PBEsol (partly with r2SCAN force constants) + T-matrix and Boltzmann transport predicts that a substitutional Cl impurity at the C site in 3C-SiC (charge +2, 1 unpaired electron, no free-carrier scattering, 1e20 defects/cm³) (remark: the same calculation in r2SCAN missed its lab check on dopants that give free carriers; leaves out scattering by the defect's spin or reorientation; from a small supercell, whose images affect the defect strongly) has a mean rate of pure mass-difference scattering of phonons by defects at 2 THz of 0.055 ns⁻¹, a mean rate of pure mass-difference scattering of phonons by defects at 3 THz of 0.32 ns⁻¹, a mean rate of pure mass-difference scattering of phonons by defects at 4 THz of 1.2 ns⁻¹, a mean rate of pure mass-difference scattering of phonons by defects at 6 THz of 12 ns⁻¹, a mean rate of pure mass-difference scattering of phonons by defects at 8 THz of 45 ns⁻¹ and a mean rate of pure mass-difference scattering of phonons by defects at 12 THz of 20 ns⁻¹.
PBEsol (partly with r2SCAN force constants) + T-matrix and Boltzmann transport gives a substitutional Cu impurity at the Ga site in wurtzite GaN [#186] (neutral, 2 unpaired electrons, 1e20 defects/cm³) (remark: the same calculation in r2SCAN missed its lab check; leaves out scattering by the defect's spin or reorientation; rough, as its electronic state depends on the k-points; sensitive to a small gap between the defect's levels) a mean rate of pure mass-difference scattering of phonons by defects at 1 THz of 0.00038 ns⁻¹, a mean rate of pure mass-difference scattering of phonons by defects at 1.5 THz of 0.0020 ns⁻¹, a mean rate of pure mass-difference scattering of phonons by defects at 2 THz of 0.0067 ns⁻¹, a mean rate of pure mass-difference scattering of phonons by defects at 3 THz of 0.042 ns⁻¹, a mean rate of pure mass-difference scattering of phonons by defects at 4 THz of 0.25 ns⁻¹ and a mean rate of pure mass-difference scattering of phonons by defects at 6 THz of 1.2 ns⁻¹.
r2SCAN + T-matrix and Boltzmann transport predicts that a substitutional Ba atom in diamond (C) (charge -2, no free-carrier scattering, 1e20 defects/cm³) (remark: this method missed its lab check on dopants that give free carriers) has a mean rate of pure mass-difference scattering of phonons by defects at 4 THz of 9.7 ns⁻¹, a mean rate of pure mass-difference scattering of phonons by defects at 6 THz of 270 ns⁻¹, a mean rate of pure mass-difference scattering of phonons by defects at 8 THz of 640 ns⁻¹, a mean rate of pure mass-difference scattering of phonons by defects at 12 THz of 92 ns⁻¹, a mean rate of pure mass-difference scattering of phonons by defects at 16 THz of 58 ns⁻¹ and a mean rate of pure mass-difference scattering of phonons by defects at 24 THz of 76 ns⁻¹.
HSE06 (partly with r2SCAN force constants) + T-matrix and Boltzmann transport predicts that Se on Si's site in diamond cubic Si [Fd-3m] (neutral, 1e20 defects/cm³) (remark: the same calculation in r2SCAN missed its lab check; rough, as its electronic state depends on the k-points; the force constants are rough) has a mean rate of pure mass-difference scattering of phonons by defects at 1 THz of 0.093 ns⁻¹, a mean rate of pure mass-difference scattering of phonons by defects at 1.5 THz of 0.57 ns⁻¹, a mean rate of pure mass-difference scattering of phonons by defects at 2 THz of 2.5 ns⁻¹, a mean rate of pure mass-difference scattering of phonons by defects at 3 THz of 57 ns⁻¹, a mean rate of pure mass-difference scattering of phonons by defects at 4 THz of 87 ns⁻¹ and a mean rate of pure mass-difference scattering of phonons by defects at 6 THz of 43 ns⁻¹.
PBEsol (partly with r2SCAN force constants) + T-matrix and Boltzmann transport predicts that Gd on Zn's site in ZnInGaO4 [R3m] (ordered model, charge +1, no free-carrier scattering, 1e20 defects/cm³) (remark: the same calculation in r2SCAN missed its lab check on dopants that give free carriers; the real, disordered material conducts heat much less well) has a mean rate of pure mass-difference scattering of phonons by defects at 0.5 THz of 0.012 ns⁻¹, a mean rate of pure mass-difference scattering of phonons by defects at 1 THz of 0.25 ns⁻¹, a mean rate of pure mass-difference scattering of phonons by defects at 1.5 THz of 2.2 ns⁻¹, a mean rate of pure mass-difference scattering of phonons by defects at 2 THz of 22 ns⁻¹, a mean rate of pure mass-difference scattering of phonons by defects at 3 THz of 51 ns⁻¹ and a mean rate of pure mass-difference scattering of phonons by defects at 4 THz of 33 ns⁻¹.
r2SCAN + T-matrix and Boltzmann transport gives Ru on Ga's site in zinc-blende GaP [F-43m] (charge +1, no free-carrier scattering, 1e20 defects/cm³) (remark: this method missed its lab check on dopants that give free carriers) a mean rate of pure mass-difference scattering of phonons by defects at 0.5 THz of 0.0019 ns⁻¹, a mean rate of pure mass-difference scattering of phonons by defects at 1 THz of 0.036 ns⁻¹, a mean rate of pure mass-difference scattering of phonons by defects at 1.5 THz of 0.26 ns⁻¹, a mean rate of pure mass-difference scattering of phonons by defects at 2 THz of 1.6 ns⁻¹ and a mean rate of pure mass-difference scattering of phonons by defects at 3 THz of 18 ns⁻¹.